Relaxed structures from a DFT study of interstitial V at the 30° Shockley partial in Si (Fd-3m)

They can include metastable forms and reference structures, such as a clean host or a free molecule. Learned potentials proposed many of the starting structures, and made any amorphous part.

The defect in the dipole's cell (Si576V, charge -1, net moment 2 μB), relaxed in r2SCAN:
577
Lattice="20.5541 -18.8822 0.9265 19.5229 18.8822 -0.7957 0 0 15.3992" pbc="T T T"
Si 11.992 9.025 -0.313
Si 27.564 9.823 -0.267
Si 16.496 5.887 -0.151
Si 25.374 6.677 -0.184
Si 25.356 9.024 -0.188
Si 14.231 9.808 -0.202
Si 14.257 12.175 -0.181
Si 16.548 3.531 -0.083
Si 23.213 3.531 -0.07
Si 23.166 5.883 -0.13
Si 18.721 6.667 -0.125
Si 18.704 9.024 -0.14
Si 20.927 9.807 -0.137
Si 20.938 12.163 -0.107
Si 23.157 12.95 -0.133
Si 16.499 12.952 -0.117
Si 23.194 15.306 -0.066
Si 21.008 2.741 -0.044
Si 16.56 15.311 -0.043
Si 18.801 16.106 -0.018
Si 12.381 -0.413 0.146
Si 18.914 -0.399 0.084
Si 14.553 0.387 0.073
Si 21.117 0.388 0.062
Si 12.425 -2.781 0.271
Si 25.766 -2.727 0.261
Si 28.091 -6.662 0.411
Si 10.288 -6.036 0.437
Si 10.286 -3.728 0.439
Si 30.333 -5.86 0.524
Si 30.348 -3.479 0.48
Si 8.048 -6.728 0.555
Si 5.878 -2.774 0.672
Si 32.609 -2.724 0.833
Si 5.953 -0.393 0.85
Si 3.789 0.409 0.94
Si 39.547 -0.407 1.064
Si 37.354 0.396 1.113
Si 4.066 2.764 1.165
Si 6.334 3.529 1.247
Si 32.82 -0.379 1.277
Si 6.379 5.894 1.324
Si 33.109 3.608 1.437
Si 33.129 5.946 1.478
Si 8.628 6.646 1.523
Si 30.9 2.866 1.639
Si 28.693 6.719 1.606
Si 28.684 9.056 1.631
Si 10.88 9.828 1.59
Si 9.187 -0.625 1.72
Si 10.95 2.692 1.683
Si 13.135 5.875 1.683
Si 26.493 5.912 1.733
Si 15.355 9.028 1.736
Si 24.249 9.803 1.748
Si 13.174 3.514 1.765
Si 26.519 3.561 1.818
Si 19.837 5.881 1.809
Si 15.365 6.666 1.759
Si 22.054 6.665 1.796
Si 22.034 9.018 1.785
Si 17.587 9.809 1.782
Si 17.606 12.168 1.811
Si 24.252 12.151 1.775
Si 19.835 12.953 1.827
Si 28.834 -0.38 1.885
Si 24.459 0.392 1.938
Si 17.673 2.743 1.865
Si 24.327 2.743 1.855
Si 19.888 3.527 1.87
Si 19.888 15.31 1.9
Si 22.113 16.107 1.883
Si 15.598 -0.402 2.046
Si 22.259 -0.398 1.982
Si 11.247 0.366 2.042
Si 17.802 0.39 2.007
Si 17.97 -16.118 2.097
Si 20.194 -15.319 2.08
Si 20.181 -3.535 2.119
Si 15.728 -2.755 2.134
Si 22.398 -2.75 2.125
Si 20.242 -12.962 2.153
Si 15.819 -12.158 2.204
Si 22.472 -12.177 2.171
Si 15.823 -9.809 2.231
Si 22.49 -9.817 2.202
Si 18.039 -9.026 2.196
Si 18.019 -6.674 2.185
Si 24.714 -6.675 2.228
Si 13.572 -5.907 2.247
Si 20.236 -5.889 2.176
Si 13.53 -3.554 2.197
Si 26.907 -3.522 2.221
Si 30.888 0.608 2.249
Si 11.385 -9.065 2.349
Si 24.723 -9.038 2.25
Si 26.945 -5.886 2.307
Si 9.171 -2.885 2.331
Si 29.132 -2.703 2.307
Si 29.202 -9.854 2.408
Si 11.376 -6.727 2.373
Si 31.455 -6.676 2.477
Si 6.941 -5.956 2.499
Si 6.962 -3.618 2.547
Si 33.7 -5.91 2.663
Si 33.75 -3.545 2.739
Si 7.256 0.364 2.7
Si 36.016 -2.776 2.817
Si 2.718 -0.406 2.858
Si 0.527 0.399 2.907
Si 36.289 -0.42 3.034
Si 34.124 0.382 3.123
Si 7.48 2.704 3.155
Si 34.2 2.763 3.307
Si 32.025 6.716 3.423
Si 9.75 3.431 3.541
Si 29.791 3.714 3.533
Si 9.753 5.822 3.482
Si 29.784 6.022 3.538
Si 11.994 9.02 3.54
Si 11.99 6.642 3.584
Si 27.577 9.814 3.583
Si 14.315 2.733 3.732
Si 27.656 2.758 3.71
Si 16.491 5.882 3.7
Si 23.173 5.885 3.72
Si 18.717 6.665 3.726
Si 25.382 6.683 3.668
Si 18.703 9.023 3.71
Si 25.362 9.031 3.663
Si 14.231 9.81 3.651
Si 20.927 9.808 3.713
Si 14.254 12.179 3.675
Si 20.943 12.166 3.741
Si 16.495 12.952 3.739
Si 23.165 12.953 3.716
Si 27.696 0.39 3.793
Si 21.015 2.742 3.804
Si 16.539 3.525 3.77
Si 23.221 3.532 3.778
Si 16.551 15.312 3.816
Si 23.215 15.31 3.78
Si 18.79 16.106 3.839
Si 18.949 -0.397 3.925
Si 25.521 -0.4 3.9
Si 21.15 0.39 3.903
Si 21.28 -16.115 3.997
Si 16.884 -15.314 4.042
Si 23.521 -15.321 4.024
Si 19.059 -2.75 4.034
Si 14.441 0.384 3.954
Si 16.917 -12.958 4.11
Si 23.578 -12.962 4.099
Si 19.137 -12.172 4.086
Si 19.148 -9.815 4.117
Si 21.372 -9.033 4.123
Si 21.354 -6.676 4.109
Si 16.906 -5.893 4.111
Si 23.58 -5.897 4.138
Si 16.852 -3.541 4.059
Si 23.528 -3.541 4.071
Si 12.418 -2.776 4.128
Si 25.748 -2.745 4.109
Si 12.228 -0.43 4.052
Si 25.82 -12.187 4.166
Si 12.508 -9.835 4.244
Si 25.846 -9.82 4.189
Si 14.714 -9.03 4.166
Si 14.695 -6.681 4.16
Si 28.087 -9.04 4.305
Si 28.094 -6.66 4.257
Si 10.245 -5.915 4.295
Si 10.227 -3.554 4.303
Si 30.345 -3.457 4.291
Si 8.044 -6.723 4.408
Si 30.333 -5.845 4.357
Si 5.919 -2.794 4.516
Si 6.132 -0.431 4.639
Si 32.629 -2.738 4.656
Si 3.924 0.392 4.746
Si 30.93 0.605 4.705
Si 32.983 -0.406 5.016
Si 39.498 -0.408 4.952
Si 37.308 0.396 5.013
Si 4.087 2.756 5.004
Si 6.349 3.519 5.08
Si 6.387 5.888 5.165
Si 33.133 3.611 5.252
Si 33.14 5.948 5.322
Si 30.933 2.86 5.361
Si 8.633 6.646 5.368
Si 10.877 9.838 5.435
Si 10.922 2.678 5.549
Si 13.126 5.864 5.539
Si 28.692 6.725 5.498
Si 28.685 9.06 5.501
Si 13.158 3.498 5.622
Si 26.535 3.55 5.625
Si 26.495 5.902 5.584
Si 15.359 6.659 5.61
Si 22.055 6.666 5.644
Si 15.354 9.022 5.586
Si 22.033 9.018 5.634
Si 17.587 9.804 5.632
Si 24.248 9.801 5.598
Si 24.247 12.149 5.629
Si 28.974 -0.367 5.658
Si 17.679 2.744 5.712
Si 24.338 2.744 5.706
Si 19.893 3.528 5.717
Si 19.839 5.882 5.657
Si 17.61 12.163 5.659
Si 19.839 12.952 5.675
Si 19.896 15.31 5.743
Si 22.123 16.109 5.724
Si 17.824 0.392 5.83
Si 24.442 0.391 5.824
Si 20.184 -15.318 5.935
Si 15.63 -0.403 5.853
Si 22.246 -0.402 5.853
Si 17.957 -16.117 5.952
Si 20.237 -12.96 6.005
Si 15.826 -12.155 6.049
Si 22.467 -12.173 6.024
Si 18.041 -9.025 6.047
Si 18.018 -6.673 6.039
Si 20.235 -5.891 6.029
Si 13.537 -3.558 6.046
Si 20.179 -3.537 5.972
Si 15.734 -2.756 5.976
Si 22.395 -2.754 5.977
Si 11.092 0.347 5.993
Si 15.825 -9.807 6.081
Si 22.49 -9.813 6.052
Si 24.724 -9.033 6.102
Si 24.719 -6.669 6.078
Si 13.578 -5.91 6.089
Si 26.92 -3.51 6.067
Si 29.157 -2.692 6.137
Si 11.387 -9.069 6.174
Si 11.38 -6.732 6.174
Si 26.953 -5.878 6.153
Si 29.203 -9.854 6.256
Si 31.447 -6.663 6.322
Si 9.145 -2.874 6.309
Si 6.936 -5.961 6.357
Si 6.944 -3.623 6.428
Si 33.692 -5.902 6.518
Si 33.733 -3.535 6.599
Si 35.995 -2.768 6.674
Si 2.777 -0.404 6.658
Si 0.585 0.399 6.721
Si 7.092 0.393 6.654
Si 36.165 -0.403 6.921
Si 9.143 -0.622 6.965
Si 33.963 0.419 7.019
Si 7.45 2.724 7.026
Si 34.161 2.78 7.163
Si 9.746 5.83 7.335
Si 32.03 6.715 7.269
Si 9.734 3.441 7.397
Si 29.85 3.556 7.363
Si 29.828 5.912 7.376
Si 11.984 6.648 7.434
Si 11.991 9.028 7.387
Si 27.567 9.819 7.436
Si 27.664 2.763 7.531
Si 16.496 5.887 7.55
Si 25.377 6.674 7.514
Si 25.359 9.022 7.511
Si 14.231 9.809 7.498
Si 14.257 12.177 7.52
Si 27.838 0.42 7.598
Si 14.33 2.733 7.579
Si 16.548 3.531 7.618
Si 23.22 3.533 7.623
Si 23.167 5.885 7.571
Si 18.722 6.668 7.576
Si 18.704 9.024 7.561
Si 20.927 9.807 7.564
Si 20.937 12.164 7.594
Si 16.499 12.952 7.583
Si 23.157 12.951 7.568
Si 23.193 15.307 7.635
Si 25.628 -0.393 7.722
Si 21.014 2.74 7.653
Si 16.559 15.312 7.656
Si 18.801 16.107 7.682
Si 21.293 -16.115 7.838
Si 12.38 -0.414 7.846
Si 18.915 -0.399 7.784
Si 14.551 0.386 7.774
Si 21.12 0.386 7.761
Si 16.863 -15.318 7.895
Si 23.533 -15.323 7.863
Si 23.583 -12.963 7.942
Si 19.133 -12.173 7.938
Si 16.845 -3.539 7.911
Si 23.537 -3.533 7.92
Si 19.053 -2.751 7.886
Si 16.911 -12.96 7.962
Si 25.826 -12.193 8.01
Si 19.148 -9.816 7.968
Si 25.848 -9.823 8.036
Si 14.709 -9.034 8.017
Si 21.373 -9.031 7.974
Si 14.685 -6.684 8.012
Si 21.36 -6.674 7.959
Si 16.897 -5.892 7.963
Si 23.587 -5.891 7.988
Si 12.425 -2.781 7.971
Si 25.763 -2.742 7.957
Si 12.495 -9.82 8.095
Si 28.091 -6.658 8.109
Si 10.289 -6.037 8.137
Si 10.286 -3.728 8.139
Si 30.33 -3.45 8.148
Si 28.087 -9.039 8.154
Si 30.328 -5.839 8.208
Si 8.049 -6.73 8.257
Si 5.877 -2.773 8.373
Si 32.603 -2.724 8.523
Si 5.952 -0.392 8.551
Si 3.788 0.41 8.642
Si 39.549 -0.407 8.766
Si 37.357 0.397 8.817
Si 32.848 -0.382 8.948
Si 4.066 2.765 8.865
Si 6.334 3.53 8.947
Si 6.378 5.895 9.024
Si 33.11 3.603 9.13
Si 33.134 5.942 9.175
Si 8.628 6.649 9.223
Si 30.899 2.865 9.328
Si 28.704 6.706 9.31
Si 28.689 9.047 9.334
Si 10.876 9.843 9.286
Si 9.186 -0.625 9.421
Si 10.95 2.692 9.383
Si 26.52 3.559 9.436
Si 13.134 5.877 9.383
Si 26.5 5.911 9.432
Si 15.354 9.029 9.436
Si 24.25 9.801 9.446
Si 13.173 3.514 9.465
Si 19.84 5.88 9.509
Si 15.365 6.667 9.459
Si 22.057 6.665 9.498
Si 22.035 9.017 9.485
Si 17.587 9.81 9.482
Si 24.252 12.149 9.473
Si 17.605 12.169 9.511
Si 19.834 12.954 9.528
Si 28.85 -0.387 9.583
Si 24.476 0.392 9.635
Si 17.679 2.742 9.564
Si 24.33 2.741 9.552
Si 19.896 3.526 9.569
Si 19.887 15.311 9.6
Si 22.112 16.108 9.583
Si 15.599 -0.403 9.746
Si 22.271 -0.4 9.678
Si 11.247 0.366 9.742
Si 17.803 0.39 9.707
Si 17.97 -16.117 9.789
Si 20.194 -15.319 9.776
Si 20.184 -3.535 9.819
Si 15.729 -2.756 9.834
Si 22.401 -2.752 9.825
Si 20.242 -12.961 9.852
Si 15.822 -12.159 9.902
Si 22.472 -12.177 9.871
Si 15.823 -9.81 9.931
Si 22.491 -9.817 9.901
Si 18.04 -9.027 9.896
Si 18.02 -6.674 9.885
Si 24.715 -6.674 9.929
Si 13.573 -5.908 9.946
Si 20.238 -5.89 9.876
Si 13.53 -3.555 9.897
Si 26.909 -3.519 9.924
Si 30.906 0.605 9.862
Si 11.387 -9.068 10.048
Si 24.724 -9.037 9.95
Si 26.946 -5.883 10.007
Si 9.171 -2.885 10.031
Si 29.134 -2.7 10.006
Si 29.201 -9.85 10.108
Si 11.376 -6.729 10.073
Si 31.448 -6.656 10.172
Si 6.941 -5.957 10.199
Si 6.962 -3.618 10.247
Si 33.698 -5.905 10.362
Si 33.745 -3.541 10.437
Si 7.256 0.365 10.4
Si 36.013 -2.775 10.514
Si 2.716 -0.405 10.56
Si 0.525 0.4 10.611
Si 36.282 -0.419 10.735
Si 34.115 0.379 10.827
Si 7.479 2.705 10.854
Si 34.21 2.757 10.996
Si 32.023 6.706 11.119
Si 9.749 3.433 11.24
Si 29.792 3.686 11.23
Si 9.753 5.824 11.181
Si 11.991 9.028 11.236
Si 29.785 6 11.251
Si 11.988 6.647 11.281
Si 27.578 9.811 11.281
Si 14.317 2.733 11.43
Si 27.574 2.798 11.371
Si 16.492 5.883 11.399
Si 23.178 5.884 11.421
Si 18.718 6.665 11.425
Si 25.387 6.678 11.368
Si 18.703 9.023 11.409
Si 25.364 9.027 11.36
Si 14.229 9.813 11.35
Si 20.927 9.808 11.412
Si 14.251 12.182 11.375
Si 20.943 12.165 11.44
Si 16.493 12.954 11.439
Si 23.166 12.952 11.414
Si 27.714 0.341 11.491
Si 21.025 2.743 11.504
Si 16.542 3.525 11.468
Si 23.234 3.531 11.484
Si 16.547 15.314 11.515
Si 23.215 15.309 11.479
Si 18.787 16.106 11.538
Si 18.956 -0.396 11.622
Si 25.525 -0.395 11.606
Si 21.159 0.39 11.6
Si 21.277 -16.115 11.696
Si 16.891 -15.314 11.736
Si 23.519 -15.32 11.723
Si 19.061 -2.75 11.733
Si 14.441 0.384 11.653
Si 16.919 -12.958 11.809
Si 23.578 -12.961 11.799
Si 19.138 -12.171 11.786
Si 19.149 -9.815 11.817
Si 21.373 -9.032 11.823
Si 21.356 -6.675 11.81
Si 16.906 -5.894 11.811
Si 23.582 -5.895 11.839
Si 16.853 -3.541 11.758
Si 23.533 -3.539 11.773
Si 12.418 -2.777 11.828
Si 25.754 -2.739 11.814
Si 12.229 -0.431 11.751
Si 25.82 -12.186 11.866
Si 12.506 -9.841 11.945
Si 25.847 -9.817 11.889
Si 14.712 -9.033 11.866
Si 14.695 -6.683 11.859
Si 28.087 -9.035 12.006
Si 28.095 -6.654 11.96
Si 10.245 -5.916 11.994
Si 10.227 -3.555 12.003
Si 30.343 -3.442 12.002
Si 8.045 -6.725 12.106
Si 30.332 -5.833 12.062
Si 5.918 -2.793 12.214
Si 6.132 -0.431 12.338
Si 30.908 0.586 12.268
Si 32.63 -2.732 12.359
Si 3.924 0.392 12.446
Si 32.951 -0.393 12.721
Si 39.49 -0.407 12.655
Si 37.296 0.395 12.717
Si 4.085 2.756 12.704
Si 6.348 3.519 12.78
Si 6.387 5.888 12.865
Si 31.041 2.85 13.035
Si 33.204 3.629 12.963
Si 33.138 5.964 13.027
Si 8.633 6.646 13.067
Si 10.877 9.839 13.135
Si 10.923 2.678 13.248
Si 13.125 5.866 13.236
Si 28.693 6.727 13.197
Si 28.685 9.061 13.2
Si 28.993 -0.443 13.298
V 28.806 1.992 13.255
Si 13.159 3.499 13.319
Si 26.501 5.912 13.289
Si 15.359 6.66 13.308
Si 22.056 6.665 13.343
Si 15.353 9.023 13.284
Si 22.033 9.017 13.332
Si 17.586 9.804 13.331
Si 24.248 9.8 13.295
Si 24.248 12.147 13.327
Si 17.681 2.744 13.41
Si 24.336 2.739 13.421
Si 19.895 3.528 13.416
Si 26.512 3.574 13.354
Si 19.84 5.882 13.356
Si 17.609 12.164 13.357
Si 19.839 12.952 13.374
Si 19.894 15.309 13.442
Si 22.122 16.108 13.423
Si 17.827 0.392 13.527
Si 24.441 0.393 13.526
Si 20.183 -15.318 13.635
Si 15.632 -0.403 13.551
Si 22.246 -0.4 13.554
Si 17.955 -16.118 13.65
Si 20.237 -12.96 13.705
Si 15.83 -12.152 13.749
Si 22.468 -12.172 13.724
Si 18.042 -9.024 13.747
Si 18.018 -6.672 13.739
Si 20.236 -5.889 13.728
Si 13.537 -3.558 13.745
Si 20.181 -3.535 13.672
Si 15.734 -2.756 13.675
Si 22.397 -2.751 13.678
Si 11.093 0.347 13.692
Si 15.826 -9.805 13.782
Si 22.491 -9.811 13.752
Si 24.726 -9.029 13.802
Si 24.722 -6.665 13.78
Si 13.578 -5.91 13.788
Si 26.924 -3.499 13.774
Si 11.387 -9.069 13.873
Si 11.38 -6.732 13.873
Si 26.957 -5.869 13.857
Si 29.178 -2.717 13.892
Si 29.203 -9.853 13.956
Si 31.445 -6.663 14.024
Si 9.145 -2.874 14.008
Si 6.935 -5.96 14.054
Si 6.944 -3.623 14.126
Si 33.69 -5.9 14.221
Si 33.732 -3.532 14.3
Si 35.993 -2.768 14.375
Si 2.777 -0.405 14.356
Si 0.584 0.398 14.42
Si 7.093 0.393 14.353
Si 36.142 -0.402 14.624
Si 9.143 -0.622 14.664
Si 33.931 0.421 14.733
Si 7.45 2.723 14.724
Si 34.174 2.776 14.888
Si 9.746 5.829 15.034
Si 32.016 6.711 14.974
Si 9.734 3.441 15.096
Si 29.839 3.555 15.08
Si 29.809 5.907 15.077
Si 11.985 6.646 15.132
Si 27.816 0.432 15.296
Si 14.329 2.733 15.276
Si 27.612 2.788 15.31
Si 25.619 -0.373 15.429
Si 21.29 -16.116 15.539
Si 16.873 -15.318 15.6
Si 23.531 -15.323 15.563
Si 23.583 -12.964 15.642
Si 19.133 -12.173 15.638
Si 16.843 -3.539 15.61
Si 23.54 -3.526 15.621
Si 19.052 -2.751 15.585
Si 16.91 -12.959 15.664
Si 25.826 -12.194 15.71
Si 19.149 -9.815 15.668
Si 25.848 -9.824 15.736
Si 14.706 -9.036 15.717
Si 21.374 -9.029 15.674
Si 14.684 -6.686 15.712
Si 21.361 -6.671 15.659
Si 16.895 -5.893 15.662
Si 23.588 -5.885 15.688
Si 12.49 -9.823 15.795
Si 28.087 -9.041 15.854
